Within TPSS, a sheet of SnTeS4 (space group Pmn21) (2 layers) is found to have a m_e* of 0.44 m_e. Within HISS, the ordered In0.25Al0.75P(010) surface (space group Cm) (d_slab = 3.9 Å) is found to have an electron affinity χ of 3.43 eV. The (110) surface of Ti2CrIr (space group Fm-3m) (4.3 Å film) was studied in HSE06 hybrid DFT, where its magnetic moment equals 0.89 μB/atom. the CHf4N5Zr2(010) surface (space group C2/m) (d_slab = 9.6 Å) was studied in HSE06 hybrid DFT, where its computed band gap equals 0.00 eV. the Ba2MgSr(110) surface (space group P4/mmm) (d_slab = 9.2 Å) was studied in DFT (PBEsol), where its surface formation energy equals 0.42 J m⁻². A neutral Al vacancy (site 2 of 2) in ZnAl2Se3Te (space group P1) (35-atom cell) was studied in DFT (PBEsol), where its cell spin magnetic moment equals 0.925 μB and its largest single-site spin moment (m_max) equals 0.223 μB. Within r2SCAN meta-GGA, a substitutional N impurity at the O site (site 2 of 3) in KLaO6Ti2 (space group P4/mmm) (8.33% N substitution) is found to have a cell spin magnetic moment of 1 μB and a largest single-site spin moment (m_max) of 0.540 μB. Neutral F at an interstitial site in CeO6Ti2 (space group P-31m) (calculated in a cell of 27 atoms) was studied in N12, where its cell spin magnetic moment equals 1 μB and its largest single-site spin moment (m_max) equals 0.464 μB.